formula; symmetry; functional; remark; formation enthalpy [eV/atom]
FeMn2Ta3; P4/mmm, no. 123; HSE06; doubtful: the cell isn't fully relaxed; 0.29
N4TiZn2Zr; P2/m, no. 10; PET-MAD-S 1.6 (machine-learned potential); -; -1.03
CaKNaSn; F-43m, no. 216; PET-MAD-S 1.6 (machine-learned potential); -; -0.38
Al3As4In3Sb2; P3m1, no. 156; HSE06; -; -0.37
GeTa2; I4/mmm, no. 139; rVV10; -; -0.07
ZrHf2CN2; Imm2; r²SCAN; -; -1.70
Mg3Zn2S3Se2; Cm; PBEsol; -; -1.08
HfO5TeTiZr; P1, no. 1; r²SCAN; doubtful: it includes the strain energy of another functional's geometry; -2.96